DFT results

With r2SCAN, we obtain for CsN2V (Fd-3m) a V/N of 18.0 Å³/atom.
Calculations on CrGaTe3 (R-3) with r2SCAN+rVV10 yield a V/N of 28.5 Å³/atom.
With r2SCANh, we obtain for BaCa15Ge16O48 (Cm) a V/N of 10.4 Å³/atom.
With PBEsol, we obtain for Ba3LaIn4 (P4/mmm) a V/N of 34.6 Å³/atom.
With r2SCAN, we obtain for Cr5W3 (Amm2) a V/N of 13.9 Å³/atom.
Calculations on Be2P4PbSn (I-4) with r2SCAN yield a V/N of 20.4 Å³/atom.
Calculations on ordered ZnSiAs1.5P0.5 (C2) with r2SCAN+D4 yield a V/N of 20.6 Å³/atom.
With r2SCAN, we obtain for Sc4ZrN5 (C2/m) a V/N of 11.5 Å³/atom.